When AgO2 in R-3m is calculated with r2SCAN, the spin polarisation of a current along its best direction is 0.0 %, the largest altermagnetic splitting is 0.00 eV and the mean altermagnetic splitting is 0.000 eV. When Sr2AuAs in P21/m is calculated with r2SCAN, the volume is 29.1 Å³/atom. We ran PBE with spin-orbit coupling, by independent particles and with the shift to HSE06's gap, where absorption reaches 1 per μm on BiCuSCl2 in Cmcm (gap: HSE06, wavelength: 1550, thickness: 500) and found that its photon energy at which absorption reaches 1 per μm with spin-orbit coupling is 1.54 eV. We ran r2SCAN on Sr2NiCoN2 in P42/mnm and found that its net moment is 0.16 μB/atom. When KSrCoF6 in P-1 is calculated with r2SCAN+U, the density is 4.18 g/cm³ and the energy above competing phases is 35 meV/atom. We ran r2SCAN on Pt3Ag in I4/mmm and found that its density is 18.37 g/cm³, its energy above competing phases is 76 meV/atom, its cohesive energy is 4.94 eV/atom and its states at Fermi level is 1.08 per eV per atom. We ran r2SCAN on Mg4PbBi in P4/mmm and found that its volume is 28.0 Å³/atom. When FeCoB in Fmmm is calculated with r2SCAN, the density is 7.87 g/cm³, the energy above competing phases is 45 meV/atom, the cohesive energy is 5.41 eV/atom and the states at Fermi level is 0.51 per eV per atom.